Computed values

Crystal	Symmetry	Theory	Result
La2Rh2Au3	C2/m	r2SCAN	formation enthalpy -0.7 eV per atom
Pd5InGe	P4/mmm	r2SCAN	avg. Bader vol. (Pd) 17.1 Å3; avg. Bader vol. (In) 14.8 Å3; avg. Bader vol. (Ge) 12.6 Å3